the reaction 1/2 [RhCl(PF3)2]2(g) + 1/2 SiH4(g) → Rh(s) + 2 PF3(g) + 1/2 SiCl2(g) + H2(g) by ωB97M-V with measured sublimation enthalpies (remark: this method missed its lab check) → Δ_rH(298 K) 0.56 eV